Simulation summary

Q: What does r2SCAN+rVV10 give for YAs3S6 (space group R-3)?
A: The heat of formation is -0.60 eV per atom.

Task: estimate the HSE06+D3 result for orthorhombic Cu2MgSiSe2S2 (space group Pmn2_1).
Answer: heat of formation -0.74 eV per atom

Q: What does r²SCAN give for trigonal KAsTeO6 (space group P312)?
A: The heat of formation is -1.41 eV per atom.

Task: estimate the r2SCAN+rVV10 result for zircon-type YAsO4 (space group I4_1/amd).
Answer: heat of formation -2.67 eV per atom

Task: estimate the PBEsol result for ZrMoN (space group P4/nmm).
Answer: heat of formation -1.26 eV per atom

Q: What does r²SCAN give for orthorhombic Cu2SiSe2S (space group Cmc2_1)?
A: The heat of formation is -0.40 eV per atom.

Q: What does r²SCAN give for orthorhombic Rh2ZrSi (space group Cmcm)?
A: The heat of formation is -1.03 eV per atom.

Task: estimate the r²SCAN result for triclinic Li7NbO6 (space group P1).
Answer: heat of formation -2.34 eV per atom

Task: estimate the HSE06 result for wurtzite LiBr.
Answer: heat of formation -1.70 eV per atom
In experiments on LiBr (cubic, Fm-3m), the formation enthalpy is -350 kJ/mol.

Q: What does LDA give for Co3Si (space group P63/mmc)?
A: The heat of formation is -0.40 eV per atom.

Q: What does r2SCANh give for YVO4 (space group I41/amd)?
A: The heat of formation is -3.31 eV per atom.

Q: What does r²SCAN give for Th2Sb3Se (space group P4mm)?
A: The heat of formation is -1.21 eV per atom.

Task: estimate the r²SCAN result for orthorhombic CoCrO4 (space group Cmcm).
Answer: heat of formation -1.65 eV per atom

Q: What does r2SCAN+U give for hexagonal Mg2Ti3O8 (space group P6_3mc)?
A: The heat of formation is -3.22 eV per atom.

Task: estimate the r²SCAN result for BaGdSb (space group I4/mmm).
Answer: heat of formation -1.05 eV per atom

Task: estimate the r2SCAN+rVV10 result for tetragonal Ca3ZnO4 (space group P4/mmm).
Answer: heat of formation -2.80 eV per atom

Task: estimate the r²SCAN result for tetragonal K2NaTiOF5 (space group I4mm).
Answer: heat of formation -3.31 eV per atom

Task: estimate the r2SCAN+rVV10 result for rhombohedral CaAl2S4 (space group R-3m).
Answer: heat of formation -1.52 eV per atom

Q: What does r2SCAN+rVV10 give for orthorhombic CuInSnS4 (space group Imma)?
A: The heat of formation is -0.61 eV per atom.

Task: estimate the PBEsol result for rhombohedral La4Ni2InB6 (space group R-3m).
Answer: heat of formation -0.52 eV per atom

Q: What does r2SCAN+rVV10 give for orthorhombic Ag8Se (space group Cmmm)?
A: The heat of formation is 0.00 eV per atom.

Task: estimate the r²SCAN result for monoclinic CuSn2As3 (space group Cc).
Answer: heat of formation -0.10 eV per atom

Q: What does r²SCAN give for trigonal Cu2Zn (space group P-3m1)?
A: The heat of formation is -0.04 eV per atom.

Q: What does r²SCAN give for rhombohedral Zn3GaAlO6 (space group R3m)?
A: The heat of formation is -2.08 eV per atom.